Task: estimate the r²SCAN+D3(BJ) result for Cu<sub>4</sub>TaNb<sub>3</sub>O<sub>12</sub> in C2.
Answer: formation energy -2.16 eV atom⁻¹

Q: What does DFT (r2SCAN) give for Ti<sub>6</sub>Ga<sub>2</sub>P in P-62m?
A: The formation energy is -0.73 eV atom⁻¹.

Task: estimate the PET-OMat-S (machine-learned potential) result for MgCu4Te2Se3 in P1.
Answer: formation energy -0.24 eV atom⁻¹

Q: What does DFT (PBEsol) give for TlInCl<sub>3</sub> in R3?
A: The formation energy is -1.03 eV atom⁻¹.